Calculated properties

compound, case, method, binding energy of the two layers [J/m²]
WS2, "2D slab, parallel-stacked bilayer, S on top of W", SevenNet-l3i5+D3(BJ) (machine-learned potential), 0.552
MgI2, "2D slab, parallel-stacked bilayer, I on top of Mg", PBE+D3(BJ), 0.206
TiS2, "2D slab, 2L, θ = 180°, S atop Ti", PBE+D3(BJ), 0.449
SnSe2, "2D slab, 2L, parallel orientation, Se eclipsing Se", PBE+D3(BJ), 0.205
MgCl2, "sheet, two layers, parallel, Cl over a deeper Cl", PBE+D3(BJ), 0.185
WSTe, "2D slab, parallel-stacked bilayer, S on top of W", PBE+D3(BJ), 0.599
CdSc2Se4, "2D slab, 2L, θ = 180°, Se atop Sc", PET-OMat-S+D3(BJ) (machine-learned potential), 0.315
InSe, "sheet, two layers, turned 180°, Se over a hollow", PBE+D4, 0.314
BiSbSeTe2, "2D slab, parallel-stacked bilayer, Te on top of Se", PBE+D3(BJ), 0.437
ordered In0.5Ga0.5Se, "2D slab, two monolayers stacked with a 180° twist, selenium above selenium", PBE+D3, 0.183
CdF2, "2D slab, 2L, parallel orientation, F eclipsing F", PET-MAD-S 1.6+D3(BJ) (machine-learned potential), 0.113
SnSiCS, "2D slab, parallel-stacked bilayer, Sn on top of S", PBE+D3(BJ), 0.223
SnS2, "2D slab, 2L, parallel orientation, S eclipsing S", PBE+D3(BJ), 0.189
In2TeSe, "sheet, two layers, turned 180°, Se over Te", SevenNet-l3i5+D3(BJ) (machine-learned potential), 0.162
ZrAsBr, "sheet, two layers, parallel, As over Br", PET-OMat-S+D3(BJ) (machine-learned potential), 0.274
InGaSTe, "2D slab, parallel-stacked bilayer, S on top of Ga", r2SCAN+D3(BJ)-ATM, 0.208
MoS2, "2D slab, 2L, parallel orientation, S eclipsing S", MACE-MPA-0+D3(BJ) (machine-learned potential), 0.397
Zn2PI, "2D slab, parallel-stacked bilayer, I on top of P", PBE+D3, 0.213
ZrCl, "2D slab, 2L, parallel orientation, Cl eclipsing Cl", PBE+D3(BJ), 0.250
BiSbSTe2, "2D slab, 2L, θ = 180°, Te atop S", PET-OMAD-S+D3(BJ) (machine-learned potential), 0.650
MoTe2, "sheet, two layers, turned 180°, Te over Te", DFT (LDA), 0.111
GaTe, "2D slab, bilayer, one layer rotated by 180°, Te at the hollow site", PBE+D3(BJ), 0.313
ordered InSe0.5S0.5, "2D slab, 2L, θ = 180°, Se atop In", PBE+D3(BJ), 0.289
BiSbSe2Te, "2D slab, two monolayers stacked with a 180° twist, selenium above selenium", MACE-MPA-0+D3(BJ) (machine-learned potential), 0.203